Task: estimate the r2SCAN+rVV10//rev-vdW-DF2 result for the reaction Ir(MeCp)(cod)* → Ir(cod)* + (MeCp)* on Ir(111) precovered with 3.7 NH per nm² (1.61 nm² cell, cod: 1,5-cyclooctadiene) (remark: the same calculation in rev-vdW-DF2 missed its lab check on clean surfaces' barriers; the layer has a lower arrangement that the search missed; the barrier may be too high, as the path starts above the reactants' lowest state; the search may have missed a lower arrangement of the layer; the saddle is mainly another motion than the bond's breaking).
Answer: activation energy from the adsorbed reactant 1.49 eV and saddle-point energy with respect to the gaseous reactant 0.17 eV

Task: estimate the rev-vdW-DF2 result for the reaction AlCpCl* → Al(Cp)* + Cl* on Al-terminated NiAl(100) (remark: this method missed its lab check; an adsorbate's ring lies on the surface, and has nearly left its metal).
Answer: activation energy from the adsorbed reactant 0.41 eV

Task: estimate the RPBE//rev-vdW-DF2 result for the reaction Ru(cymene)(tmm)* → Ru(tmm)* + cymene* on Ru(0001) precovered with 7.5 NH per nm² (1.59 nm² cell, cymene: p-cymene, tmm: trimethylenemethane) (remark: the layer has a lower arrangement that the search missed; the path may rise further; only an estimate, as no saddle converged; the reactant is unbound in this method, so this means little).
Answer: activation energy from the adsorbed reactant 0.67 eV

Q: What does rev-vdW-DF2 give for the reaction AlCl3* → AlCl2* + Cl* on Al-terminated Al3Ta(110) precovered with 17.2 Al per nm² (1.4 nm² cell) (remark: this method missed its lab check on clean surfaces' barriers; the saddle has no imaginary mode on a rigid slab)?
A: The activation energy from the adsorbed reactant is 0.22 eV, the saddle-point energy with respect to the gaseous reactant is -0.99 eV and the transition-state energy relative to that on the clean surface, both referenced to the gas phase is 0.79 eV.